When C on O's site in α-quartz SiO2 (P3221) (charge -1, spin 1/2, about C1 symmetry, nucleus: O with 2 Si at 1.60 to 1.62 Å, 3.49 Å from the atom with the most spin) is calculated with hybrid DFT (HSE06), the isotropic ¹⁷O hyperfine constant A<sub>iso</sub> is -3.59 MHz, the ¹⁷O axial hyperfine parameter b with A∥ = a + 2b is -0.75 MHz, the eQV_zz/h at the ¹⁷O nucleus is -5.57 MHz, the EFG asymmetry (V<sub>xx</sub> − V<sub>yy</sub>)/V<sub>zz</sub> is 0.16, the net spin within the atom's Voronoi cell is 0.010 electrons and the site-projected net spin of p character (PAW sphere) is 0.002 electrons. When an aluminum-on-hafnium substitution (AlHf) in polar orthorhombic hafnium dioxide (Pca2<sub>1</sub>) (charge +1, spin 1, about C1 symmetry, nucleus: O with 1 Al at 1.95 Å and 2 Hf at 2.05 to 2.20 Å, 2.42 Å from the atom with the most spin) is calculated with DD-PBE0 on HSE06 geometries (remark: a lower, rearranged state exists; the electron may be partly the host's own), the isotropic ¹⁷O hyperfine constant A<sub>iso</sub> is -14.7 MHz, the ¹⁷O axial hyperfine parameter b with A∥ = a + 2b is -10.1 MHz, the eQV_zz/h at the ¹⁷O nucleus is -1.93 MHz and the net spin within the atom's Voronoi cell is 0.166 electrons. When a vacancy on the aluminum sublattice adjacent to a hydrogen interstitial defect (V<sub>Al</sub>–H<sub>i</sub>) in alpha-aluminium oxide (R-3c) (charge 0, spin 1, about C1 symmetry, nucleus: O with 3 Al at 1.87 to 1.99 Å, with the most spin) is calculated with r2SCAN on HSE06 geometries (remark: the ground state is unsure; in a test radical the isotropic part was over 25% off the all-electron value), the isotropic ¹⁷O hyperfine constant A<sub>iso</sub> is -46.7 MHz and the ¹⁷O axial hyperfine parameter b with A∥ = a + 2b is -56.1 MHz.